Q: What does r2SCAN+rVV10 give for a loss peak (mostly the antisymmetric Si-O stretch of O bonded to two Si) in the infrared difference spectrum (after less before, reacting groups only, field normal to the surface, 20 cm-1 line width) of the step O-SiMe3* + ZrCp(NMe2)3 → O-Zr(C5H5)(NMe2)2* + SiMe3(NMe2) (earlier: SiMe3(NMe2) binds at O-H and loses NMe2 as HNMe2) on SiO₂(101) (α-cristobalite, 4.9 single silanols/nm²) (1.6 nm² surface cell) (remark: such values missed their lab check in r2SCAN+rVV10; the product may have lower forms)?
A: The harmonic frequency is 1084 cm^-1.